Calculated properties

Within PBEsol, Zn5Au2Ca [#71] is found to have a density of states within about 0.2 eV of the Fermi energy of 0.374 states/eV per atom, a polycrystalline shear modulus in the Voigt-Reuss-Hill approximation of 17.34 GPa, a polycrystalline Young's modulus (Hill) of 48.27 GPa, a Poisson's ratio (Hill) of 0.391, an isotropic aggregate VP of 3.302 km s⁻¹ and a transverse sound velocity vt of the polycrystalline aggregate of 1.395 km s⁻¹.

A neutral zirconium antisite on the platinum site (Zr_Pt) in GaPtZr [#194] (36-atom simulation cell) was studied in PBEsol, where its density of states within about 0.4 eV of the Fermi energy equals 0.561 states/eV per atom.